BEEF-vdW on rev-vdW-DF2 geometries run on bare Co(0001), ordered monolayer of the thiol C12H23F3S (R-SH → RS* + ½ H2, R = 12,12,12-trifluorododecyl), 3.81 molecules per nm², 1 per cell (remark: not checked against measurements; uncertain by about 0.2 μB) finished: coating-induced spin moment change of the ferromagnetic slab = -0.5 μB per molecule
r2SCAN meta-GGA run on Ti at the Σ3 (111)[1-10] symmetric tilt grain boundary in bcc W, most stable site, one solute atom per 0.70 nm² finished: solute-to-nearest-W distance for the Ti solute = 2.90 Å, Bader partial charge of the Ti impurity atom = 1.37 e, local magnetic moment of the Ti solute from Hirshfeld analysis = 0.00 μ_B, atomic volume of the Ti solute (Voronoi) = 19.3 Å3
r2SCAN+rVV10 run on single Ag adatom on Ag(111) at +3% biaxial strain (remark: this method missed its lab check on metal adatoms) finished: adatom binding energy relative to the free atom (negative = bound) = -2.413 eV
transition-state theory on HSE06-D3(BJ)//r2SCAN+rVV10 run on AlN(0001) with 75% of the surface Al atoms bearing NH2 and 25% bearing NH3, reaction N-H* + Ru(PhEt)(Et-chd) → N-Ru(Et-chd)(PhEt·H)* (Ru(PhEt)(Et-chd) = (1-ethyl-1,4-cyclohexadiene)(ethylbenzene)ruthenium), 1.00 nm² supercell, gas pressure 10 Pa (remark: r2SCAN+rVV10 missed its lab check on sticking probabilities; a lower path may exist; crowded by its periodic images; includes a surface proton's move; the polar slab has an unscreened field; the product can fall back, so it assumes a further step that takes 1 s; with estimated vibrations) finished: log10(r_net / s⁻¹) per site at 150 °C, competing reactions neglected = -31.5, log10(r_net / s⁻¹) per site at 250 °C, competing reactions neglected = -26.6, log10(r_net / s⁻¹) per site at 350 °C, competing reactions neglected = -24.9, log10(r_net / s⁻¹) per site at 450 °C, competing reactions neglected = -23.7
ωB97M-V//ωB97X-D3(BJ) run on fragmentation [CrH]⁺ → [Cr]⁺ + H (gas phase) (remark: not checked against measurements) finished: dissociation energy D_0 = 1.50 eV
r2SCAN meta-GGA run on amorphous indium-zinc oxide (1:1 In:Zn), In atom (bonded to 5 O; 3.49 Å from the defect) at an O vacancy holding one H (charge +1; as H on metal; the missing O was bonded to 3 In and 1 Zn; nearest metals In at 2.0 Å, In at 2.3 Å, In at 2.5 Å, Zn at 2.6 Å and Zn at 2.6 Å) (remark: such values missed their lab check, which had only other elements; a learned potential made the glass) finished: C_Q (e²qQ/h) of ¹¹⁵In = -162 MHz, electric-field-gradient (EFG) asymmetry η = 0.77
scalar-relativistic CCSD(T) run on isolated neutral As–Lu atom pair, lowest-energy state found, classical scattering from the repulsive branch, as a function of c.m. collision energy (remark: not checked against measurements) finished: σ_MT(E = 100 eV) = 4.64 Å², σ_MT(E = 300 eV) = 2.96 Å², σ_MT(E = 1000 eV) = 1.67 Å²
HSE06 hybrid DFT run on a-HfO2/a-InGaZnO4 interface with a nearby oxygen vacancy, 6.3 Å deep in the a-InGaZnO4 layer measured from interface 1, bonded to 2 Ga and 1 In (remark: one site in one model) finished: net magnetic moment (spin only) in charge state +2 = 0.00 μ_B, shortest Ga···Ga separation across the vacancy, charge state +2 = 4.54 Å